{"formula": "solution-phase reaction HF + Si(OH)3(CH2SiF3) → Si(OH)3(CH3) + SiF4 (solvent: water)", "case": "solutes in molecular (undissociated) form, 1 M in pure water, implicit solvation only", "xc": "ωB97M-V/SMD//B3LYP-D4", "remark": "checked against only a few measurements; the continuum hydrates HF too weakly", "Δ_rG(25 °C) [kJ/mol]": -95.5, "change in electronic energy on reaction [kJ/mol]": -86.3}
{"formula": "solution-phase reaction NH2OH + SiH3(GeH3) → GeH3(ONH2) + SiH4 (solvent: water)", "case": "solutes in molecular (undissociated) form, 1 M in pure water, implicit solvation only", "xc": "r2SCAN-D4/SMD//B3LYP-D4", "remark": "checked against only a few measurements", "Δ_rG(25 °C) [kJ/mol]": 0.5}
{"formula": "solution-phase reaction HF + AlCl2(AsH2)(H2O) → AsH3 + AlFCl2(H2O) (solvent: water)", "case": "solutes in molecular (undissociated) form, 1 M in pure water, implicit solvation only", "xc": "PBE0-D3(BJ)/SMD//B3LYP-D4", "remark": "checked against only a few measurements; the continuum hydrates HF too weakly", "Δ_rG(25 °C) [kJ/mol]": -118.0}
{"formula": "the aqueous reaction H3PO4 + Zr(OH)3(OZrF(OH)2) → ZrF(OH)2(OP(O)(OH)2) + Zr(OH)4", "case": "undissociated molecules at 1 mol/L in pure water, no explicit solvent", "xc": "PBE0-D3(BJ)/SMD//B3LYP-D4", "remark": "checked against only a few measurements", "Δ_rG(25 °C) [kJ/mol]": -11.9}
{"formula": "the aqueous reaction HF + Si(OH)3(SbH2) → SiF(OH)3 + SbH3", "case": "undissociated molecules at 1 mol/L in pure water, no explicit solvent", "xc": "DLPNO-CCSD(T)/CBS//B3LYP-D4 plus ωB97M-V/SMD solvation", "remark": "checked against only a few measurements; the continuum hydrates HF too weakly", "Δ_rG(25 °C) [kJ/mol]": -128.7}
{"formula": "solution-phase reaction Si(OH)3(SiH2CH3) + H2O2 → Si(OH)3(OSiH2CH3) + H2O (solvent: water)", "case": "solutes in molecular (undissociated) form, 1 M in pure water, implicit solvation only", "xc": "r2SCAN-D4/SMD//B3LYP-D4", "remark": "checked against only a few measurements", "Δ_rG(25 °C) [kJ/mol]": -550.0}
{"formula": "reaction HCl + Al(OH)2(OAlCl2(H2O))(H2O) → AlCl3(H2O) + Al(OH)3(H2O) in water", "case": "solutes in molecular (undissociated) form, 1 M in pure water, implicit solvation only", "xc": "PBE0-D3(BJ)/SMD//B3LYP-D4", "remark": "checked against only a few measurements", "Δ_rG(25 °C) [kJ/mol]": 14.0}
{"formula": "aqueous reaction HOCl + H14Si9 (SMILES [SiH2]1[SiH]2[SiH2][SiH]3[SiH2][SiH]1[SiH2][SiH]3[SiH2]2) → HCl + H14OSi9 (SMILES O[Si]12[SiH2][SiH]3[SiH2][SiH]([SiH2][SiH]1[SiH2]3)[SiH2]2)", "case": "solutes in molecular (undissociated) form, 1 M in pure water, implicit solvation only", "xc": "ωB97M-V/C-PCM//B3LYP-D4", "remark": "checked against only a few measurements", "Δ_rG(25 °C) [kJ/mol]": -310.0}
{"formula": "the aqueous reaction H4F2N2Si2 (SMILES F[Si]1(F)N[SiH2]N1) + H3PO4 → SiF2(NHSiH2NH2)(OP(O)(OH)2)", "case": "undissociated molecules at 1 mol/L in pure water, no explicit solvent", "xc": "r2SCAN-D4/SMD//B3LYP-D4", "remark": "checked against only a few measurements", "Δ_rG(25 °C) [kJ/mol]": -121.5}
{"formula": "the aqueous reaction HOCl + GeH(GeH3)3 → HCl + Ge(OH)(GeH3)3", "case": "undissociated molecules at 1 mol/L in pure water, no explicit solvent", "xc": "DLPNO-CCSD(T)/CBS//B3LYP-D4 plus ωB97M-V/SMD solvation", "remark": "checked against only a few measurements", "Δ_rG(25 °C) [kJ/mol]": -267.2}
{"formula": "solution-phase reaction SiF(OH)2(CH3) + H2O2 → SiF(OH)2(OCH3) + H2O (solvent: water)", "case": "solutes in molecular (undissociated) form, 1 M in pure water, implicit solvation only", "xc": "LC-ωPBE-D3(BJ)/SMD//B3LYP-D4", "remark": "checked against only a few measurements", "Δ_rG(25 °C) [kJ/mol]": -319.3}
{"formula": "solution-phase reaction HOCl + SiH(OH)(GeH3)2 → HCl + SiH(OH)(GeH3)(OGeH3) (solvent: water)", "case": "solutes in molecular (undissociated) form, 1 M in pure water, implicit solvation only", "xc": "r2SCAN-D4/SMD//B3LYP-D4", "remark": "checked against only a few measurements", "Δ_rG(25 °C) [kJ/mol]": -362.9}
{"formula": "solution-phase reaction SiHF(SiH3)2 + NH2OH → SiF(ONH2)(SiH3)2 + H2 (solvent: water)", "case": "solutes in molecular (undissociated) form, 1 M in pure water, implicit solvation only", "xc": "ωB97M-V/SMD//B3LYP-D4", "remark": "checked against only a few measurements", "Δ_rG(25 °C) [kJ/mol]": -66.0, "change in electronic energy on reaction [kJ/mol]": -66.6}
{"formula": "solution-phase reaction HF + Si(OH)3(OGeF3) → Si(OH)4 + GeF4 (solvent: water)", "case": "solutes in molecular (undissociated) form, 1 M in pure water, implicit solvation only", "xc": "PBE0-D3(BJ)/SMD//B3LYP-D4", "remark": "checked against only a few measurements; the continuum hydrates HF too weakly", "Δ_rG(25 °C) [kJ/mol]": -4.8}
{"formula": "aqueous reaction H3PO4 + Ga(OH)2(NHGaF2(H2O))(H2O) → P(O)(OH)2(OGaF2(H2O)) + Ga(OH)2(NH2)(H2O)", "case": "solutes in molecular (undissociated) form, 1 M in pure water, implicit solvation only", "xc": "PBE0-D3(BJ)/SMD//B3LYP-D4", "remark": "checked against only a few measurements", "Δ_rG(25 °C) [kJ/mol]": -27.2}
{"formula": "solution-phase reaction HF + Si(OH)3(CF3) → CHF3 + SiF(OH)3 (solvent: water)", "case": "solutes in molecular (undissociated) form, 1 M in pure water, implicit solvation only", "xc": "r2SCAN-D4/SMD//B3LYP-D4", "remark": "checked against only a few measurements; the continuum hydrates HF too weakly", "Δ_rG(25 °C) [kJ/mol]": -172.7}
{"formula": "the aqueous reaction CH3C(O)OOH + [SiF3(BH3)]⁻ → CH3COOH + [SiF3(OBH3)]⁻", "case": "undissociated molecules at 1 mol/L in pure water, no explicit solvent", "xc": "DLPNO-CCSD(T)/CBS//B3LYP-D4 plus ωB97M-V/SMD solvation", "remark": "checked against only a few measurements", "Δ_rG(25 °C) [kJ/mol]": -466.3}
{"formula": "the aqueous reaction NH2OH + Ge(SiH3)4 → Ge(ONH2)(SiH3)3 + SiH4", "case": "undissociated molecules at 1 mol/L in pure water, no explicit solvent", "xc": "r2SCAN-D4/SMD//B3LYP-D4", "remark": "checked against only a few measurements", "Δ_rG(25 °C) [kJ/mol]": 23.2}
{"formula": "solution-phase reaction HF + GeF(OH)(SiH3)2 → GeF2(OH)(SiH3) + SiH4 (solvent: water)", "case": "solutes in molecular (undissociated) form, 1 M in pure water, implicit solvation only", "xc": "r2SCAN-D4/SMD//B3LYP-D4", "remark": "checked against only a few measurements; the continuum hydrates HF too weakly", "Δ_rG(25 °C) [kJ/mol]": -66.9}
{"formula": "solution-phase reaction HCl + TiF3(NH2) → NH3 + TiF3Cl (solvent: water)", "case": "solutes in molecular (undissociated) form, 1 M in pure water, implicit solvation only", "xc": "PBE0-D3(BJ)/SMD//B3LYP-D4", "remark": "checked against only a few measurements", "Δ_rG(25 °C) [kJ/mol]": -54.8}
{"formula": "the aqueous reaction NH2OH + H16Si10 (SMILES [SiH2]1[SiH]2[SiH2][SiH]3[SiH2][SiH]1[SiH2][SiH]([SiH2]2)[SiH2]3) → H19NOSi10 (SMILES NO[SiH2][SiH]1[SiH2][SiH]2[SiH2][SiH2][SiH2][SiH]([SiH2]1)[SiH2]2)", "case": "undissociated molecules at 1 mol/L in pure water, no explicit solvent", "xc": "DLPNO-CCSD(T)/CBS//B3LYP-D4 plus ωB97M-V/SMD solvation", "remark": "checked against only a few measurements", "Δ_rG(25 °C) [kJ/mol]": -15.1}
{"formula": "the aqueous reaction HF + SiF3(CH2CH2SiH3) → SiH3(CH2CH3) + SiF4", "case": "undissociated molecules at 1 mol/L in pure water, no explicit solvent", "xc": "r2SCAN-D4/SMD//B3LYP-D4", "remark": "checked against only a few measurements; the continuum hydrates HF too weakly", "Δ_rG(25 °C) [kJ/mol]": -112.9}
{"formula": "reaction between SiH(CH3)2(OSiH3) and H3PO4 in aqueous solution giving P(O)(OH)2(OSiH(CH3)2) and SiH3(OH)", "case": "solutes in molecular (undissociated) form, 1 M in pure water, implicit solvation only", "xc": "ωB97M-V/C-PCM//B3LYP-D4", "remark": "checked against only a few measurements", "Δ_rG(25 °C) [kJ/mol]": 5.6}
{"formula": "reaction H3PO4 + Al(OH)2(OAlCl2(H2O))(H2O) ⟶ P(O)(OH)2(OAlCl2(H2O)) + Al(OH)3(H2O) (aqueous)", "case": "solutes in molecular (undissociated) form, 1 M in pure water, implicit solvation only", "xc": "PBE0-D3(BJ)/SMD//B3LYP-D4", "remark": "checked against only a few measurements", "Δ_rG(25 °C) [kJ/mol]": 10.6}